| Crystal | Symmetry | System | Functional | Remark | Result |
|---|---|---|---|---|---|
| HfTi2Se6 | C2/m | - | r2SCAN meta-GGA | doubtful: the gap is so narrow that the bands may be crossed or inverted | theoretical smallest direct gap 0.264 eV |
| CuS (cupric sulfide) | No. 14 | at the lattice parameters of AuS | PBEsol+DMFT | - | largest lasting moment of a d shell in the paramagnet 0.024 μB; largest instantaneous moment of a d shell 0.510 μB; mass enhancement of the quasiparticles 1.007 |